Simulation summary

Within PBEsol, harmonic, LuAcS₃ (No. 63) is found to have a minimum PBEsol ω_opt at Γ (< 0 if imaginary) of 54 cm-1, an ω_max(Γ) (PBEsol, no NAC) of 353 cm-1, a lowest cell-doubling zone-boundary phonon frequency from PBEsol (imaginary frequencies given as negative) of 37 cm-1, a PBEsol frequency of the most unstable phonon mode (negative, or 0 if no mode is unstable) of 0 cm-1, a maximum phonon frequency (PBEsol) of 353 cm-1 and a PBEsol mean phonon frequency ⟨ω⟩ of 171 cm-1.
KNa₂Be₃Sb₃ (No. 189) (element: Na) was studied in PBEsol, harmonic, where its minimum PBEsol ω_opt at Γ (< 0 if imaginary) equals 49 cm-1, its ω_max(Γ) (PBEsol, no NAC) equals 535 cm-1, its lowest cell-doubling zone-boundary phonon frequency from PBEsol (imaginary frequencies given as negative) equals 23 cm-1, its PBEsol frequency of the most unstable phonon mode (negative, or 0 if no mode is unstable) equals 0 cm-1, its maximum phonon frequency (PBEsol) equals 560 cm-1 and its PBEsol mean phonon frequency ⟨ω⟩ equals 214 cm-1.
Within PBEsol, harmonic, MgHfO₃ (magnesium hafnate) (No. 161) is found to have a minimum PBEsol ω_opt at Γ (< 0 if imaginary) of 155 cm-1, an ω_max(Γ) (PBEsol, no NAC) of 749 cm-1, a lowest cell-doubling zone-boundary phonon frequency from PBEsol (imaginary frequencies given as negative) of 93 cm-1, a PBEsol frequency of the most unstable phonon mode (negative, or 0 if no mode is unstable) of 0 cm-1, a maximum phonon frequency (PBEsol) of 749 cm-1 and a PBEsol mean phonon frequency ⟨ω⟩ of 358 cm-1.
Within PBEsol, harmonic, RbBeAs (No. 12) is found to have a minimum PBEsol ω_opt at Γ (< 0 if imaginary) of 46 cm-1, an ω_max(Γ) (PBEsol, no NAC) of 640 cm-1, a lowest cell-doubling zone-boundary phonon frequency from PBEsol (imaginary frequencies given as negative) of 22 cm-1, a PBEsol frequency of the most unstable phonon mode (negative, or 0 if no mode is unstable) of 0 cm-1, a maximum phonon frequency (PBEsol) of 660 cm-1 and a PBEsol mean phonon frequency ⟨ω⟩ of 219 cm-1.
Within PBEsol, harmonic, ScAl(BO3)2 (R-3) is found to have a minimum PBEsol ω_opt at Γ (< 0 if imaginary) of 216 cm-1, an ω_max(Γ) (PBEsol, no NAC) of 1235 cm-1, a lowest cell-doubling zone-boundary phonon frequency from PBEsol (imaginary frequencies given as negative) of 143 cm-1, a PBEsol frequency of the most unstable phonon mode (negative, or 0 if no mode is unstable) of 0 cm-1, a maximum phonon frequency (PBEsol) of 1389 cm-1 and a PBEsol mean phonon frequency ⟨ω⟩ of 559 cm-1.
NaOs₂P₂ (No. 139) (element: Os) was studied in PBEsol, harmonic, where its minimum PBEsol ω_opt at Γ (< 0 if imaginary) equals 121 cm-1, its ω_max(Γ) (PBEsol, no NAC) equals 439 cm-1, its lowest cell-doubling zone-boundary phonon frequency from PBEsol (imaginary frequencies given as negative) equals 64 cm-1, its PBEsol frequency of the most unstable phonon mode (negative, or 0 if no mode is unstable) equals 0 cm-1, its maximum phonon frequency (PBEsol) equals 439 cm-1 and its PBEsol mean phonon frequency ⟨ω⟩ equals 236 cm-1.